First-principles data

compound; case; functional; remark; BE(Cu 2p3/2) relative to the Fermi edge with single-line experimental calibration [eV]; XPS chemical shift of Cu 2p3/2 from the substrate component [eV]
Cu(111) (clean surface); "surface Cu atom (bonded to 9 Cu, and to Br of the adsorbate; level with the adsorbate-free surface's top heavy atom; one of 3 alike) beside reacted HBr (split into Br (on Cu) and H (on Cu)), surface concentration Γ = 1.14 nm⁻²"; RPBE ΔSCF on r²SCAN+rVV10 geometries; other products may be lower; 932.61; -0.20